DFT results

1. N2H4 adsorbed on Ir(111) precovered with 1.9 hfac per nm², 1.61 nm² cell, hfac: hexafluoroacetylacetonate: rev-vdW-DF2 (remark: this method missed its lab check on clean surfaces) ΔE_ads (negative for stable adsorption) -2.35 eV